We ran r2SCAN+rVV10 on a free-standing (110) film of 8 cation layers cut from polar orthorhombic (Pca21) Hf0.5Zr0.5O2 (polar axis c, Hf and Zr in alternate planes, with 1 HF taken up on each face per 37 Å² cell) (remark: the same calculation in HSE06 missed its lab check; sensitive to the arrangement of H; the k-mesh can miss a band edge) and found that its ionisation energy I from bulk E_v (mean of top and bottom faces) is 7.60 eV.

When an unsupported (001) nanosheet comprising 6 cationic layers of m-ZrO2 (P21/c) (ε_∥ = -3% (biaxial), no surface passivation) is calculated with one-shot HSE06 on r2SCAN+rVV10 orbitals and geometries (remark: this method missed its lab check; the k-mesh can miss a band edge), the ionisation energy I from bulk E_v (mean of top and bottom faces) is 8.68 eV.

When a Pca2_1 HfO2 (100) slab in vacuum (6 cation layers) (polar axis: c, adsorbates: none) is calculated with HSE06 on r2SCAN+rVV10 geometries (remark: this method missed its lab check; the k-mesh can miss a band edge), the ionisation energy I from bulk E_v (mean of top and bottom faces) is 8.79 eV.

When a free-standing wurtzite (P6_3mc) AlN(0001) slab with 3 cation layers ((2×2) surface cell of 33 Å², F⁻ added to the positive face and H⁺ to the negative face, 3 of each) is calculated with r2SCAN+rVV10 (remark: the same calculation in HSE06 missed its lab check; sensitive to the arrangement of H; the k-mesh can miss a band edge), the ionization energy from the bulk VBM at the positive polar surface is 9.24 eV and the ionization energy (IE) from the bulk VBM at the face with negative polarization charge is 4.59 eV.

When a free-standing wurtzite (P6_3mc) ZnO(0001) slab with 4 cation layers (2×2 cell, with 1 × (O²⁻ added on the positive face and O²⁻ taken off on the negative face) per 36 Å² cell) is calculated with r2SCAN+rVV10 (remark: the same calculation in HSE06 missed its lab check; the k-mesh can miss a band edge), the ionization energy from the bulk VBM at the positive polar surface is 6.74 eV and the ionization energy (IE) from the bulk VBM at the face with negative polarization charge is 6.78 eV.

We ran one-shot HSE06 on r2SCAN+rVV10 orbitals and geometries on a free-standing (11-20) film of 10 cation layers cut from wurtzite (P63mc) GaN (at +2% biaxial strain, bare) (remark: this method missed its lab check; the k-mesh can miss a band edge) and found that its ionisation energy I from bulk E_v (mean of top and bottom faces) is 6.53 eV.

When an unsupported (112) thin film of I41/amd anatase TiO2 with a thickness of 6 metal-atom layers (double-sided H2O adsorption, 3 per side per 29 Å² cell) is calculated with one-shot HSE06 on r2SCAN+rVV10 orbitals and geometries (remark: not checked against measurements; some molecules are loosely bound and turn easily; sensitive to the arrangement of H; the k-mesh can miss a band edge), the average ionization potential of the two surfaces is 7.78 eV.

When a free-standing (10-11) film of 8 cation layers cut from hexagonal (P-3m1) La2O3 (indexed with a = 3.9 Å, b = 3.9 Å, c = 6.1 Å, no adsorbates) is calculated with one-shot HSE06 on r2SCAN+rVV10 orbitals and geometries (remark: this method missed its lab check; the k-mesh can miss a band edge), the ionisation energy I from bulk E_v (mean of top and bottom faces) is 3.06 eV.

When a free-standing (001) film of 6 cation layers cut from polar orthorhombic (Pca21) HfO2 (polar axis c, 1×2 cell, with 2 × (OH⁻ added on the positive face and H⁺ added on the negative face), doped with 1 Al for Hf and 1 F for O per 52 Å² cell, dopants in the middle layers) is calculated with one-shot HSE06 on r2SCAN+rVV10 orbitals and geometries (remark: not checked against measurements; sensitive to the arrangement of H; the k-mesh can miss a band edge), the ionisation energy E_I on the P+ side is 7.71 eV, the ionisation energy I of the surface with negative bound charge is 6.60 eV, the electron affinity (positive polarization face) is 2.43 eV, the electron affinity E_vac − E_C on the side with negative bound polarization charge is 1.32 eV and the computed E_gap (counting any surface states) is 5.3 eV.

When an isolated slab with 6 metal-atom layers built from bulk P42/nmc HfO2 in the (101) orientation (orientation given for a 3.6 × 3.6 × 5.2 Å bulk cell, uncapped, lutetium doping in the second cation plane, 2 Lu in place of Hf with 1 oxygen vacancy per 45 Å² cell) is calculated with one-shot HSE06 on r2SCAN+rVV10 orbitals and geometries (remark: not checked against measurements; the doped film is only metastable; the k-mesh can miss a band edge; 4f levels left out), the dopant-side surface ionization potential is 6.89 eV, the energy from the valence band maximum to the vacuum level at the far face is 7.91 eV, the dopant-side electron affinity is 1.56 eV, the surface electron affinity on the side of the slab furthest from the dopant atoms is 2.58 eV and the computed E_gap (counting any surface states) is 5.3 eV.

We ran r2SCAN+rVV10 on a Pca2_1 Hf0.5Zr0.5O2 (001) slab in vacuum (6 cation layers) (polar axis c, Hf and Zr in alternate planes, 1×2 cell, with 2 × (OH⁻ added on the positive face and H⁺ added on the negative face), doped with 1 Ti for Hf per 53 Å² cell, dopants in the middle layers) (remark: not checked against measurements; sensitive to the arrangement of H; the k-mesh can miss a band edge) and found that its ionisation energy E_I on the P+ side is 6.89 eV, its ionisation energy I of the surface with negative bound charge is 5.80 eV, its electron affinity (positive polarization face) is 3.34 eV, its electron affinity E_vac − E_C on the side with negative bound polarization charge is 2.25 eV and its computed E_gap (counting any surface states) is 3.6 eV.

We ran r2SCAN+rVV10 on a free-standing (01-12) film of 8 cation layers cut from α (corundum, R-3c) Al2O3 (indexed on a 4.8 × 4.8 × 13.0 Å cell, with 3 H2O taken up on each face per 24 Å² cell) (remark: the same calculation in HSE06 missed its lab check; some molecules are loosely bound and turn easily; sensitive to the arrangement of H; the k-mesh can miss a band edge) and found that its ionisation energy I from bulk E_v (mean of top and bottom faces) is 6.29 eV.